LaAuZn2Si [Imm2]
functional: DFT (r2SCAN)
formation energy: -0.60 eV per atom

GaAl7P8 [P3m1]
functional: hybrid DFT (HSE06)
calculated smallest direct gap: 2.855 eV

AlB4N5 [Imm2], (001)-plane biaxial strain: +2%
functional: DFT (r2SCAN)
calculated smallest direct gap: 3.792 eV

ZrN [P63/mmc]
functional: DFT (r2SCAN)
density of states within about 0.2 eV of the Fermi level: 0.270 states/eV per atom
mean Fermi velocity: 4.861 10⁵ m/s
shear modulus (Hill average): 152.9 GPa
Young's modulus (Hill average): 383.3 GPa
elastic constant C11: 501.8 GPa
elastic constant C12: 147.4 GPa
experimental value: ZrN (cubic rocksalt, Fm-3m): shear modulus 157 GPa; ZrN (cubic, Fm-3m): Young's modulus 500 GPa

YInN2 [I-42d]
functional: DFT-LDA
mean electron effective mass: 0.37 electron masses

CuPtSb [F-43m]
functional: hybrid DFT (HSE06)
remark: without LO-TO splitting
highest zone-center phonon frequency: 174 cm⁻¹

La2AlIn3Te6 [Cm]
functional: hybrid DFT (HSE06)
calculated band gap: 0.00 eV

BaZnGa3 [I-4m2]
functional: PET-MAD-S 1.6 (machine-learned potential)
lowest optical phonon at the zone centre (negative if imaginary): 48.43 cm⁻¹

CdMgAsO4F [C2/c]
functional: DFT (r2SCAN)
density: 5.127 g/cm³
mean distance to the nearest neighbour: 1.818 Å
lattice constant a: 6.607 Å
lattice constant b: 8.859 Å
lattice constant c: 7.118 Å
β of the conventional cell: 113.6 °

BaCaOSe [P63mc]
functional: DFT (PBEsol)
volume: 26.7 Å³ per atom

wurtzite AlSb, (0001)-plane biaxial strain: -1.5%
functional: mBJ
calculated smallest direct gap: 1.746 eV
experimental value: unstrained AlSb (phase not stated): smallest direct gap 2.3 eV (0 K, at zone centre)

cubic CsCdCl3 [Pm-3m], +3% biaxial strain in the (001) plane
functional: DFT (PBEsol)
energy relative to the unstrained cell: 9.464 meV/atom
mean in-plane stress, positive in tension: 1.806 GPa

Nb3SeTe8 [C2/m]
functional: rVV10
volume: 29.0 Å³ per atom

MgSnGe2O6 [R3]
functional: rVV10
mean electron effective mass: 0.30 electron masses

BaMgBiBr [R-3m]
functional: DFT (PBEsol)
lowest optical phonon at the zone centre (negative if imaginary): 36.17 cm⁻¹

Sn2Ge9C [P3m1]
functional: DFT (r2SCAN)
volume: 23.0 Å³ per atom